Computed values

- non-crystalline In–Ga–Zn oxide with [In]:[Ga]:[Zn] = 1:2:1, O atom (neighbours In at 2.15 Å (which has 5 O), In at 2.17 Å (5 O), In at 2.18 Å (5 O), In at 2.19 Å (6 O); 2.79 Å from the defect) at an O vacancy (charge +1; the missing O was bonded to 2 In, 1 Ga and 1 Zn; nearest metals Zn at 2.1 Å, In at 2.2 Å, In at 2.3 Å, Ga at 2.5 Å and In at 3.3 Å): LAK on r2SCAN geometries (remark: a learned potential made the glass; this form is never the stable one in HSE06) atomic s spin population ρ_s in the PAW sphere 0.006 electrons, p component of the local spin magnetization in the PAW sphere 0.041 electrons
- low-density amorphous InGaZnO4 (5.24 g/cm³), Zn atom (bonded to 4 O at 1.91 to 2.01 Å), defect-free, quenched sample 7: r2SCAN (remark: such values missed their lab check; a learned potential made the glass) ⁶⁷Zn NQCC (C_Q) 28.5 MHz, quadrupolar asymmetry parameter η_Q 0.19